Computed values

NaAg₂InCl₆ (No. 146), -4.5% biaxial strain in the (0001) plane, other dimensions held by WC => strain energy Es 31.36 meV per atom, average of the two in-plane principal stresses (tension taken as positive) -5.197 GPa